Computed values

Task: estimate the HISS result for a NH-decorated O vacancy near the interface of amorphous Al2O3 on a β-Ga2O3(-201) substrate (at a depth of 1.1 Å inside the β-Ga2O3, measured from interface 1) (remark: one site in one model; shallow levels aren't counted; the passivant doesn't stay bonded at the defect; includes a wider rearrangement of the stack).
Answer: stable charge with the Fermi level at the VBM of β-Ga2O3 2 e and equilibrium charge state for E_F at E_C of β-Ga2O3 0.00 e

Q: What does HISS give for H_i near the interface between amorphous SiO2 and β-Ga2O3(010) (1.6 Å inside a-SiO2 from interface 2, coordinated by 1 O (q = +1) or 1 Ga (q = -1)) (remark: one site in one model; shallow levels aren't counted; its depth differs with its charge)?
A: The stable charge with the Fermi level at the VBM of β-Ga2O3 is 1 e and the equilibrium charge state for E_F at E_C of β-Ga2O3 is -1 e.